First-principles data

With B3LYP-D4/C-PCM with no outer waters, we obtain for [Au(C3H4N2)2]⁺ dissolved in water (linear, singlet, ligand bound by 2 ring N, protonated at ring N ×2; ligand, in any protonation state: pyrazole) a highest normal-mode frequency (harmonic) of 3598 cm^-1.
Calculations on aqueous [Hf(C6H5O)(OH)5]²⁻ (octahedral, singlet, ligand bound by 1 phenolic O; ligand, in any protonation state: phenolate) with B3LYP-D4/C-PCM with no outer waters yield a highest normal-mode frequency (harmonic) of 3838 cm^-1.
With B3LYP-D4/C-PCM with no outer waters, we obtain for the monoanion [TeO(C3H3O4)2(OH)3]⁻ in water solution (octahedral, singlet, ligand bound by 2 carboxyl O, protonated at carboxyl O ×2; ligand, in any protonation state: malonate) a highest normal-mode frequency (harmonic) of 3734 cm^-1.